Calculated properties

r²SCAN gives an O atom (bonded to 3 In and 1 Zn; 3.43 Å from the defect) at interstitial H (charge +1; as a hydroxyl; nearest metals Zn at 2.5 Å, Zn at 2.6 Å, Zn at 2.6 Å, Zn at 2.7 Å and Zn at 2.7 Å) in amorphous indium zinc oxide with an atomic In:Zn ratio of 1:1 (remark: such values missed their lab check; a learned potential made the glass; the structure isn't a minimum in HSE06; includes a lasting rearrangement of the glass) a ¹⁷O quadrupole coupling constant (C_Q) of -1.89 MHz and an electric field gradient asymmetry parameter of 0.81.